Calculated properties

Task: estimate the r2SCAN meta-GGA result for Y₄Cd₄Al₃Ga (Imm2) (remark: doubtful: the cell and its end members may not have kept one structure).
Answer: E_mix (ref. YCdAl and YCdGa, both P63/mmc) 0.405 meV/atom